| Crystal | Case | Theory | Remark | ²⁹Si isotropic hf coupling (A_xx + A_yy + A_zz)/3 [MHz] | A_dip(²⁹Si) (A∥ = A_iso + 2A_dip) [MHz] |
|---|---|---|---|---|---|
| 4H-carborundum | Rh interstitial, 4H polytype, charge +1, spin 1, about C3v symmetry, nucleus: Si with 4 C at 1.88 to 1.89 Å, 3.78 Å from the atom with the most spin, mean of 3 alike | DFT-HSE06 | the ground state is unsure; the isotropic part lacks core polarization | -12.0 | -1.11 |
| elemental silicon-I | substitutional Au next to a vanadium interstitial, charge +1, spin 1/2, about C2v symmetry, nucleus: Si with 3 Si at 2.35 to 2.39 Å, 1 V at 2.43 Å and 1 Au at 2.46 Å, 2.43 Å from the atom with the most spin, mean of 2 alike | DD-PBE0 on HSE06 geometries | the ground state is unsure; may be spin-contaminated; the isotropic part lacks core polarization | 56.7 | 11.2 |